First-principles data

At the r²SCAN+U, with Eu²⁺ and U = 5 eV level, EuB2O2F4 (space group P1) shows a position of the lowest empty 4f level by r2SCAN+U of 13.1 eV and a position of the highest filled 4f level by r2SCAN+U of 2.2 eV.
At the r²SCAN+U, with Eu²⁺ and U = 5 eV level, Li2EuSiO4 (space group I-42m, #121) shows a position of the lowest empty 4f level by r2SCAN+U of 12.9 eV and a position of the highest filled 4f level by r2SCAN+U of 2.6 eV.
According to r²SCAN+U, with Eu²⁺ and U = 5 eV, CsEuCl3 (space group Pm-3m, #221) has a position of the lowest empty 4f level by r2SCAN+U of 12.6 eV and a position of the highest filled 4f level by r2SCAN+U of 2.3 eV.
According to r²SCAN+U, with Eu²⁺ and U = 5 eV, EuHfO3 (space group Pm-3m) has a position of the lowest empty 4f level by r2SCAN+U of 12.2 eV and a position of the highest filled 4f level by r2SCAN+U of 1.3 eV.